Calculated properties

1. Cs2PdS2 in Immm, on the lattice of Cs2PdSe2: LAK calculated bandgap 1.39 eV
2. Y₂CoAgO₆ in R3̄, with the lattice vectors of Y₂CoCuO₆: r2SCAN (remark: doubtful) calculated bandgap 0.57 eV